mBEEF predicts that PdTa2Si2 (Immm) has a density of states within about 0.2 eV of the Fermi energy of 0.262 states/eV per atom.
HSE06+BSE predicts that Y2Hf2O7 (C2/m) has a refractive index n at 589 nm with electron-hole interaction of 1.970.
DFT-PBEsol predicts that KRb2CsS2 (P-4m2) (uniaxial strain ε = +3.6% along [100]) has an E_strain of 2.642 meV atom⁻¹ and a uniaxial normal stress (compression negative) of 0.625 GPa.
MACE-MPA-0+D3(BJ) (machine-learned potential) gives In4AlAs2Sb3 (Cm) a volume of 31 Å³/atom.
DFT-PBEsol gives Al4InN2P3 (R3m) (remark: without LO-TO splitting) a maximum zone-center phonon frequency (no LO-TO splitting) of 702 1/cm.
PET-OMat-S (machine-learned potential) predicts that CrHf2N (Immm) (remark: without LO-TO splitting) has a maximum zone-center phonon frequency (no LO-TO splitting) of 768 1/cm.
DFT-r2SCAN gives Mg3BiI3 (Pm) a lowest zone-center optical phonon frequency (negative if imaginary) of 24.43 1/cm.
r2SCAN-L predicts that Cu3Zr (P63/mmc) has a formation energy per atom of -0.1 eV atom⁻¹.
SG4 predicts that AlZn2Y4In (R-3m) has a formation energy per atom of -0.4 eV atom⁻¹.
r2SCAN+SOC predicts that Rn (P63/mmc) (under 3 GPa) has a theoretical Eg^dir of 4.237 eV.
MACE-MPA-0 (machine-learned potential) predicts that Ga2Pd (Fm-3m) has a Hill-averaged shear modulus GH of 13.91 GPa, a VRH Young's modulus of 39.33 GPa, a C11 of 85.68 GPa, a C12 of 71.19 GPa, a C44 of 21.48 GPa and a νH of 0.414.
PET-MAD-S 1.6 (machine-learned potential) predicts that ZnHfF6 (R-3) has a K0 of 15 GPa.